DFT results

La3Pt4Ge4 (space group Immm) | r2SCAN meta-GGA | enthalpy of formation: -1.10 eV per atom
NaTcO4 (space group I-42m) | r2SCAN meta-GGA | enthalpy of formation: -1.74 eV per atom
GaIrS<sub>3</sub> (space group No. 36) | r2SCAN+rVV10 | enthalpy of formation: -0.65 eV per atom
Li<sub>2</sub>S (space group No. 129) | HSE06 hybrid DFT | enthalpy of formation: -1.37 eV per atom; vs lab value: Li2S (Fm-3m): formation enthalpy -441.4 kJ/mol (298.15 K)
BaFeAs<sub>2</sub> (space group No. 44) | r2SCAN meta-GGA | enthalpy of formation: -0.76 eV per atom
MoSb2O6 (space group P-1) | r2SCANh | enthalpy of formation: -1.70 eV per atom
Ca<sub>2</sub>CuO<sub>2</sub>F<sub>2</sub> (space group No. 139) | r2SCAN meta-GGA | enthalpy of formation: -2.96 eV per atom
ZrPd<sub>3</sub>Si<sub>3</sub> (space group No. 63) | GGA-PBE | enthalpy of formation: -0.74 eV per atom
Zr<sub>3</sub>Ni<sub>2</sub>PtAl<sub>3</sub> (space group No. 189) | r2SCAN meta-GGA | enthalpy of formation: -0.81 eV per atom
ScV<sub>2</sub>H<sub>7</sub> (space group No. 63) | r2SCAN meta-GGA | enthalpy of formation: -0.36 eV per atom
C4H10O3Se3 (space group P1) | r2SCAN+D4 | enthalpy of formation: -0.27 eV per atom
Mn₂NiMgO₆ (space group R3) | GGA-PBE | enthalpy of formation: -1.74 eV per atom
KSbS<sub>2</sub> (space group No. 15) | r2SCAN meta-GGA | enthalpy of formation: -0.87 eV per atom
BPS<sub>4</sub> (space group No. 23) | r2SCANh | enthalpy of formation: -0.38 eV per atom
ScGeSe3 (space group R-3) | r2SCAN+rVV10 | enthalpy of formation: -1.11 eV per atom
AgNiF<sub>3</sub> (space group No. 12) | r2SCAN+U | enthalpy of formation: -1.84 eV per atom